Computed values

Within transition-state theory on PBEsol with r2SCAN+rVV10's prefactor, the isolated Sn adatom on Re(0001) at an A step (square microfacet) (remark: the same calculation in r2SCAN+rVV10 missed its lab check on barriers; only a scale, as the barrier is under 3 kT) is found to have a k_terrace per path for hopping (T = 25 °C) of 3.2e+11 s⁻¹, a k_terrace per path for hopping (T = 100 °C) of 4.1e+11 s⁻¹, a k_terrace per path for hopping (T = 250 °C) of 5.4e+11 s⁻¹ and a k_terrace per path for hopping (T = 400 °C) of 6.3e+11 s⁻¹.
a single Pd adatom at a close-packed step of Ni(100) was studied in transition-state theory on r2SCAN+rVV10 with RPBE's prefactor (remark: this method missed its lab check on barriers), where its k_terrace per path for hopping (T = 25 °C) equals 0.51 s⁻¹, its k_terrace per path for hopping (T = 100 °C) equals 180 s⁻¹, its k_terrace per path for hopping (T = 250 °C) equals 150000 s⁻¹ and its k_terrace per path for hopping (T = 400 °C) equals 6.3e+06 s⁻¹.
Within transition-state theory on PBEsol with r2SCAN+rVV10's prefactor, a single Pt adatom at a B step (with a triangular microfacet) of Al(111) (remark: the same calculation in r2SCAN+rVV10 missed its lab check on barriers; the adatom is metastable, as it's lower once it enters or rearranges the surface; the prefactor is assumed, and may be tenfold off) is found to have a k_terrace per path for hopping (T = 25 °C) of 9.7e+09 s⁻¹, a k_terrace per path for hopping (T = 100 °C) of 2.9e+10 s⁻¹ and a k_terrace per path for hopping (T = 250 °C) of 9.9e+10 s⁻¹.
a single cobalt adatom at the B-type step edge, with its triangular microfacet, on zirconium (0001) was studied in transition-state theory on PBEsol (remark: the same calculation in r2SCAN+rVV10 missed its lab check on barriers; a lower route may have been missed; functionals disagree on its spin), where its k_terrace per path for hopping (T = 25 °C) equals 2e+07 s⁻¹, its k_terrace per path for hopping (T = 100 °C) equals 2.3e+08 s⁻¹, its k_terrace per path for hopping (T = 250 °C) equals 4e+09 s⁻¹ and its k_terrace per path for hopping (T = 400 °C) equals 1.9e+10 s⁻¹.
Within transition-state theory on PBEsol, the isolated Ni adatom on Pt(111) at an A step (square microfacet) (remark: the same calculation in r2SCAN+rVV10 missed its lab check on barriers) is found to have a k_terrace per path for hopping (T = 25 °C) of 2.7e+08 s⁻¹, a k_terrace per path for hopping (T = 100 °C) of 1.8e+09 s⁻¹, a k_terrace per path for hopping (T = 250 °C) of 1.5e+10 s⁻¹ and a k_terrace per path for hopping (T = 400 °C) of 4.9e+10 s⁻¹.
the isolated Ru adatom on Pd(111) at an A step (square microfacet) was studied in transition-state theory on r2SCAN+rVV10 with PBEsol's prefactor (remark: this method missed its lab check on barriers; the adatom is metastable, as it's lower once it enters or rearranges the surface; the slab's magnetism may be an artefact; only a scale, as the barrier is under 3 kT), where its k_terrace per path for hopping (T = 100 °C) equals 1.9e+11 s⁻¹, its k_terrace per path for hopping (T = 250 °C) equals 3.9e+11 s⁻¹ and its k_terrace per path for hopping (T = 400 °C) equals 5.9e+11 s⁻¹.
a single Nb adatom at an A step (with a square microfacet) of Ir(111) was studied in transition-state theory on r2SCAN+rVV10 (remark: this method missed its lab check on barriers), where its k_terrace per path for hopping (T = 25 °C) equals 7500 s⁻¹, its k_terrace per path for hopping (T = 100 °C) equals 410000 s⁻¹, its k_terrace per path for hopping (T = 250 °C) equals 3.9e+07 s⁻¹ and its k_terrace per path for hopping (T = 400 °C) equals 4.8e+08 s⁻¹.
a single Ru adatom at an A step (with a square microfacet), with Sb in every third site of its edge, of Ru(0001) was studied in transition-state theory on r2SCAN+rVV10 with PBEsol's prefactor (remark: this method missed its lab check on barriers; the adatom is metastable, as it's lower once it enters or rearranges the surface; the program warned about an electronic state; functionals disagree on its spin; the slab's magnetism may be an artefact; the added element's arrangement is assumed), where its k_terrace per path for hopping (T = 25 °C) equals 32000 s⁻¹, its k_terrace per path for hopping (T = 100 °C) equals 1.3e+06 s⁻¹ and its k_terrace per path for hopping (T = 250 °C) equals 8.7e+07 s⁻¹.